Computed values

AMSET without the carriers' screening of phonons (r²SCAN's bands fitted to HSE06's, with spin-orbit coupling) run on tetragonal AgZn2GaO4 in I-42m finished: AMSET-predicted p-type electrical conductivity at a carrier density of 10¹⁹ cm⁻³ and T = 300 K = 3 S/cm